According to r2SCAN, polar orthorhombic ZrO2 (space group 29) with cation-site Er at 6.25% and compensating O vacancies on 1.56% of the O sublattice ((001) layer under equibiaxial strain of +2%, one Zr30Er2O63 special quasi-random cell, domain-wall-free switching with interchange of spacer and polar sublayers) (remark: not checked against measurements) has an energy of the polarization-reversed state with respect to the starting state, for a fixed dopant arrangement of 7.4 meV per formula unit and a Psp (half the switching charge along c) of 37.3 μC cm⁻².